{"compound": "ordered PtSe0.25S1.25Te0.5", "system": "nanosheet", "method": "HSEsol", "calculated bandgap [eV]": 0.68}
{"compound": "cubic BAs", "space_group": "F-43m", "system": "Sb incorporated on the As sublattice, substituted fraction x = 1/16", "method": "HSE06@PBE", "calculated largest gap near EF [eV]": 1.766, "calculated ε(lowest unoccupied) − ε(highest occupied) [eV]": 1.766, "lab value": "undoped BAs (F-43m): band gap 1.8 eV (approximate value)"}
{"compound": "rock-salt InN", "space_group": "Fm-3m", "system": "(001) surface, 14.0 Å film", "method": "DFT (LDA)", "workfunction [eV]": 4.61}
{"compound": "InGaAs2", "space_group": "P-4m2", "system": "neutral In vacancy (site 2 of 2), 24-atom cell, from the pure elements", "method": "DFT-r2SCAN", "remark": "doubtful: it includes the strain energy of another functional's geometry", "formation enthalpy [eV]": 3.77}
{"compound": "GaAlNAs", "space_group": "P3m1", "system": "(11-20)-oriented surface, 7.1 Å thick", "method": "DFT (LDA)", "EA [eV]": 4.70}
{"compound": "WSe2", "system": "Nb incorporated on the W sublattice in a sheet, 25% Nb substitution", "method": "r²SCAN+rVV10", "remark": "doubtful: the moment doesn't fit the electron count, so bands are partly filled on this k-mesh", "net spin magnetization integrated over the cell [μB]": 0.625, "largest on-site spin moment [μB]": 0.118}
{"compound": "LiBiCl2Br2", "space_group": "Cmmm", "system": "neutral antisite Br on the Cl sublattice, 24-atom host supercell, chemical potentials taken from the elemental phases", "method": "DFT (LDA)", "remark": "doubtful: it includes the strain energy of another functional's geometry", "formation enthalpy [eV]": 0.22}
{"compound": "Ga6TeSe5", "system": "sheet", "method": "HSE06+D3(BJ)", "remark": "doubtful: it includes the strain energy of another functional's geometry", "mixing enthalpy ΔH_mix with respect to GaTe and GaSe in the same 2D structure [meV/atom]": 6.939}
{"compound": "IrPtGe2", "space_group": "Pmn21", "system": "(100)-oriented surface, 9.1 Å thick", "method": "DFT-PBEsol", "electronic density of states near the Fermi level (within about 0.2 eV) [states/eV per atom]": 0.512}
{"compound": "Cd2Al3CrS8", "space_group": "R-3m", "method": "PET-OMat-S (machine-learned potential)", "enthalpy of formation [eV atom⁻¹]": -0.90}
{"compound": "K2PtC2", "space_group": "P-3m1", "system": "B incorporated on the C sublattice, 8.33% B substitution", "method": "RPBE", "remark": "doubtful", "calculated largest gap near EF [eV]": 0.697}
{"compound": "TiW4", "space_group": "C2/m", "system": "(100) surface, 12.8 Å film", "method": "MACE-MPA-0 (machine-learned potential)", "E_surf [J/m²]": 3.67}
{"compound": "Ta2NbC3", "space_group": "P-3m1", "system": "Mn substituting for Ta, 1 in 8", "method": "DFT-PBEsol", "lattice parameter a [Å]": 3.126, "unit-cell edge length c [Å]": 7.672, "average bond length at the dopant site (6 nearest neighbors) [Å]": 2.165, "ΔV_atom/V_atom [%]": -1.442}
{"compound": "In2AlGaMg2O8", "space_group": "Pm", "method": "SevenNet-0 (machine-learned potential)", "isotropic shear modulus μ (Hill approximation) [GPa]": 55.19, "VRH Young's modulus [GPa]": 147.2, "maximum zone-centre vibrational frequency of the computational cell [cm-1]": 637.5, "excess enthalpy over a mechanical mixture of R3m InGaMgO4 and R3m InAlMgO4 [meV/atom]": -1.860, "Poisson's ratio (Hill)": 0.333, "longitudinal wave velocity of the polycrystalline aggregate [km s⁻¹]": 6.603}
{"compound": "Ba3GaN3", "system": "film, in (0001) orientation,, thickness: approx. 8 Å, indexing: ordered cell, substitution: In for outermost Ga", "method": "PW91", "ionization energy [eV]": 3.07}
{"compound": "Ru2Al3", "system": "film, in (001) orientation,, thickness ~14 Å, Ge replacing the outermost Al atoms", "method": "DFT-PBEsol", "electronic density of states near the Fermi level (within about 0.2 eV) [states/eV per atom]": 0.260}
{"compound": "CdI2-type HfSe2", "system": "nanosheet, 2 layers thick", "method": "rev-vdW-DF2", "me* [m_0]": 0.31}
{"compound": "Li5Sn2", "space_group": "R-3m", "method": "DFT-PBE", "electronic density of states near the Fermi level (within about 0.4 eV) [states/eV per atom]": 0.180}
{"compound": "Hf2CN", "space_group": "R-3m", "system": "S incorporated on the N sublattice, substituted fraction x = 1/7", "method": "DFT-r2SCAN", "lattice parameter a [Å]": 3.264, "unit-cell edge length c [Å]": 16.09, "average bond length at the dopant site (6 nearest neighbors) [Å]": 2.467, "ΔV_atom/V_atom [%]": 3.310}
{"compound": "Pb3Si3N8", "space_group": "P-6", "method": "DFT-PBE", "lattice parameter a [Å]": 8.443, "unit-cell edge length c [Å]": 3.216, "theoretical density [g/cm3]": 6.840, "average distance from each atom to its closest neighbor [Å]": 1.865, "average distance from Pb to its 4 nearest neighbors [Å]": 2.160}
{"compound": "ordered ZnS0.4Se0.4Te0.2", "space_group": "Imm2", "system": "(100)-oriented surface, 4.0 Å thick", "method": "DFT-r2SCAN", "E_surf [J/m²]": 0.34}
{"compound": "Li2CS2O", "space_group": "Cc", "method": "DFT-PBEsol", "remark": "doubtful", "hole effective mass (harmonic mean over directions) [m_0]": 2.383}
{"compound": "YCu2", "space_group": "Imma", "system": "neutral Cu vacancy, in the yttrium-rich limit, using a cell of 24 atoms", "method": "DFT (LDA)", "remark": "doubtful: it includes the strain energy of another functional's geometry", "formation enthalpy [eV]": 0.93}
{"compound": "Hg3SeTe2", "space_group": "I-4m2", "system": "(100)-oriented surface, 9.0 Å thick", "method": "DFT-PBEsol", "calculated bandgap [eV]": 0.46}